Within r2SCAN+rVV10, an M-phase (P21/c) HfO2 (-111) film with 5 layers of metal ions and vacuum on both sides (with 4 adsorbed H2O per face in a 44 Å² surface unit cell) (remark: not checked against measurements; some molecules are loosely bound and turn easily; sensitive to the arrangement of H) is found to have an average bond length d_avg in cation layer 1 counted from the side where the vacuum level is higher of 2.134 Å, an average bond length d_avg in cation layer 2 counted from the side where the vacuum level is higher of 2.125 Å, an average bond length d_avg in cation layer 3 counted from the side where the vacuum level is higher of 2.124 Å, an average bond length d_avg in cation layer 4 counted from the side where the vacuum level is higher of 2.124 Å and an average bond length d_avg in cation layer 5 counted from the side where the vacuum level is higher of 2.132 Å.
Within r2SCAN+rVV10, a slab model of the orthorhombic Pca21 ZrO2 (011) surface (free-standing, 8 cation layers) (P ∥ c, F⁻(ads) on the P+ face and H⁺(ads) on the P− face, 1 of each per 38 Å² cell) (remark: not checked against measurements) is found to have a bond length averaged over cation layer 1 counting inward from the face toward which the polarization points of 2.084 Å, a bond length averaged over cation layer 2 counting inward from the face toward which the polarization points of 2.142 Å, a bond length averaged over cation layer 3 counting inward from the face toward which the polarization points of 2.151 Å, a bond length averaged over cation layer 4 counting inward from the face toward which the polarization points of 2.148 Å, a bond length averaged over cation layer 5 counting inward from the face toward which the polarization points of 2.147 Å and a bond length averaged over cation layer 6 counting inward from the face toward which the polarization points of 2.145 Å.
Within r2SCAN+rVV10, a slab model of the orthorhombic Pca21 Hf0.5Zr0.5O2 (011) surface (free-standing, 8 cation layers) (polar axis c, Hf and Zr in alternate planes, at -3% biaxial strain, bare, faces named by its polarization as cut) (remark: not checked against measurements; the film left that phase as it relaxed, and what it became depends on the search) is found to have a bond length averaged over cation layer 1 counting inward from the face toward which the polarization points of 2.097 Å, a bond length averaged over cation layer 2 counting inward from the face toward which the polarization points of 2.125 Å, a bond length averaged over cation layer 3 counting inward from the face toward which the polarization points of 2.113 Å, a bond length averaged over cation layer 4 counting inward from the face toward which the polarization points of 2.119 Å, a bond length averaged over cation layer 5 counting inward from the face toward which the polarization points of 2.119 Å and a bond length averaged over cation layer 6 counting inward from the face toward which the polarization points of 2.113 Å.